Calculations on MoSbO₅ (space group No. 2) with HSE06+D3 yield a calculated band gap of 2.1 eV.